a-GeSiTe (atomic ratio Ge:Si:Te = 22:9:69) by HSE06 (remark: a learned potential made the glass) => theoretical E<sub>g</sub> excluding tail states 1.37 eV
a-GeAsTe (atomic ratio Ge:As:Te = 27:36:37) by r2SCAN with HSE06's shift (remark: a learned potential made the glass; this method failed a lab check: Tauc gap, between like materials) => theoretical Tauc gap 0.564 eV
a-In<sub>17</sub>Sn<sub>11.3</sub>Ga<sub>5.7</sub>Al<sub>3.8</sub>O<sub>62.3</sub> by r²SCAN (remark: a learned potential made the glass) => static dielectric constant ε<sub>0</sub> 15.3
amorphous Si90Zr10 oxide by r2SCAN with HSE06's shift (remark: a learned potential made the glass) => theoretical Tauc gap 5.88 eV, refractive index at 633 nm 1.516